At the DFT (r2SCAN) level, the (110) cubic Cr4GeS8 surface (F-43m, No. 216) (top layer S (out of CrS2), then CrS (out of CrS2) and Cr2GeS4, from the bulk band edges) shows an E_vac − E_VBM of 5.78 eV.
According to hybrid DFT (HSE06), the (010) monoclinic silicon(IV) oxide surface (Cc, No. 9) (top layer O, then Si, from the bulk band edges) has an E_vac − E_VBM of 10.41 eV. When SiO2 (amorphous) is measured, the ionisation energy is 9.4 eV.
According to hybrid DFT (HSE06), a (10-12)-oriented surface of trigonal calcium hexafluoroplatinate(IV) (P-31c, No. 163) (top layer 2 F, then 2 F, from the bulk band edges) has an E_vac − E_VBM of 9.86 eV.
According to DFT (r2SCAN), the (100) gamma-dicalcium germanate surface (top layer Ca, then 2 O, from the bulk band edges) has an E_vac − E_VBM of 4.88 eV.
According to r2SCAN+rVV10, the (110) cubic Y2MgSe4 surface (Fd-3m, No. 227) (top layer half a plane of YSe2, then YMgSe2, from the bulk band edges) has an E_vac − E_VBM of 6.21 eV.
According to hybrid DFT (HSE06), the (11-20) trigonal ordered Mg0.5Zn0.5Se surface (P3m1, No. 156) (top layer MgZnSe2, then MgZnSe2, from the bulk band edges) has an E_vac − E_VBM of 6.49 eV.
According to hybrid DFT (HSE06), the (100) tetragonal Sr5Co2N4 surface (P4/ncc, No. 130) (top layer half a plane of Sr, then SrN, from the bulk band edges) has an E_vac − E_VBM of 3.52 eV.
According to hybrid DFT (HSE06), the (103) tetragonal Ba4Bi2O surface (I4mm, No. 107) (top layer Ba, then O, from the bulk band edges) has an E_vac − E_VBM of 2.95 eV.
According to hybrid DFT (HSE06), the (001) surface of C14H16CdN2O6S (C2/c) (ending in H over 2 O, from the bulk band edges) has an E_vac − E_VBM of 6.43 eV.
At the DFT (r2SCAN) level, the (0001) trigonal LaTiSbO6 surface (P-31c, No. 163) (top layer half a plane of La, then 3 O, from the bulk band edges) shows an E_vac − E_VBM of 5.08 eV.
According to hybrid DFT (HSE06), the (11-23) surface of YSc3(BO3)4 (R32) (ending in O over 2 O and B, from the bulk band edges) has an E_vac − E_VBM of 7.89 eV.
At the r2SCAN+U level, the (10-10) trigonal MgZnMnF6 surface (P-31c, No. 163) (top layer half a plane of Mn2F4, then MgZnF4, from the bulk band edges) shows an E_vac − E_VBM of 6.37 eV.
At the r2SCAN+U level, the (110) tetragonal iron(II) orthogermanate surface (I41/a, No. 88) (top layer half a plane of Fe2O4, then Ge, from the bulk band edges) shows an E_vac − E_VBM of 6.30 eV.
At the hybrid DFT (HSE06) level, the (110) orthorhombic AgPdRhO4 surface (Imma, No. 74) (top layer half a plane of Ag, then 2 O, from the bulk band edges) shows an E_vac − E_VBM of 5.77 eV.
According to r2SCAN+rVV10, the (010) monoclinic CsSbS2 surface (P21/c, No. 14) (top layer S, then Sb, from the bulk band edges) has an E_vac − E_VBM of 5.80 eV.
According to DFT (r2SCAN), the (10-1) monoclinic rubidium chlorochromate surface (P21/c, No. 14) (top layer Cl, then half a plane of O, Cr (out of CrO), Rb (out of RbO), O (out of RbO), O (out of CrO), Cl, half a plane of O and CrO, from the bulk band edges) has an E_vac − E_VBM of 8.08 eV.